First-principles data

| Crystal | Symmetry | System | Functional | Remark | Result |
|---|---|---|---|---|---|
| aqueous equilibrium [Ni(C2H3O2)2(H2O)3] + C2H3O2⁻ ⇌ [Ni(C2H3O2)3(H2O)3]⁻ | - | ligand, in any protonation state: acetate | ωB97M-V/SMD//B3LYP-D4 with no outer waters | this method missed its lab check; the method's mean absolute error on like measurements is 9.3 log units | log K for binding at 25 °C 3.5; standard free energy of reaction (ΔG°_r, 25 °C) -19.9 kJ mol⁻¹ |
| wurtzite zinc oxide | P6$_{3}$mc, #186 | Cu-Ga pair (CuZn–GaZn), charge +1, spin 1/2, about C1 symmetry, nucleus: O with 1 Cu at 1.92 Å and 3 Zn at 1.96 to 2.00 Å, 1.92 Å from the atom with the most spin | r²SCAN on HSE06 geometries | - | quadrupolar coupling constant χ of oxygen-17 -1.22 MHz; integrated spin magnetization in the atom's Voronoi volume 0.069 electrons |